Computed values

| Formula | System | Method | Remark | Core-level C 1s binding-energy shift (relative to C bonded to 3 H and C in gaseous SiH2(NEt2)2) [eV] | Initial-state part of the C 1s shift (relative to C bonded to 3 H and C in gaseous SiH2(NEt2)2) [eV] | Final-state (screening) part of the C 1s shift (relative to C bonded to 3 H and C in gaseous SiH2(NEt2)2) [eV] |
|---|---|---|---|---|---|---|
| α-cristobalite SiO2(101) with 4.9 single silanols per nm² | C atom (in a molecule with no bond to the surface; bonded to 3 H and C; one of 4 alike) of intact adsorbed SiH2(NEt2)2, coverage 0.61 per nm² | r2SCAN ΔSCF on r2SCAN+rVV10 geometries | not checked against measurements | 0.37 | 0.86 | -0.49 |